Computed values

compound  space group  system  theory  remark  formation energy E_f [eV]
SnClBr  Pnma  neutral H interstitial, 24-atom supercell, elemental reference states  rVV10  -  2.19
Sn3Ag12Au  Amm2  neutral Au-on-Ag antisite (site 1 of 7), 32-atom supercell, elemental reference states  SevenNet-l3i5 (machine-learned potential)  -  -0.14
SnScY  P4/nmm  neutral Sc vacancy, 24-atom supercell, elemental reference states  PET-OMat-S (machine-learned potential)  -  1.58
BiY6Mg5  Immm  neutral Mg vacancy (site 2 of 3), 24-atom supercell, elemental reference states  hybrid DFT (HSE06)  doubtful: it includes the strain energy of another functional's geometry  1.96
TiPd6In  P4/mmm  neutral In-on-Ti antisite, 32-atom cell, from the pure elements  rMS-RPBEl  doubtful: it includes the strain energy of another functional's geometry  1.38
vacancy-ordered double perovskite Rb2TeI6  P4/mnc  neutral Te vacancy, 36-atom cell, from the pure elements  hybrid DFT (HSE06)  doubtful: the cell, or its vacuum, may be too small for this result  2.49
Hg2Zn6S5Se3  R3m  neutral S vacancy (site 2 of 5), 48-atom cell, from the pure elements  optPBE-vdW  doubtful: it includes the strain energy of another functional's geometry  1.73
Al3In5P3As5  Pm  neutral As-on-P antisite (next to 3 Al and 1 In), 32-atom supercell, elemental reference states  BEEF-vdW  doubtful: it includes the strain energy of another functional's geometry  0.21